When aqueous [Sn(C2H4NO2)2] (pyramidal, with the ion at the apex, singlet, ligand bound by 2 amine N and 2 carboxyl O; ligand, in any protonation state: glycinate) is calculated with B3LYP-D4/C-PCM with 12 explicit outer waters, the average Sn–O bond distance for coordinated carboxy groups is 2.229 Å, the Sn–N(ligand amine) distance (mean) is 2.437 Å, the number of H-bonds donated to outer-shell waters is 3 and the number of H-bonds accepted from outer-shell waters is 3.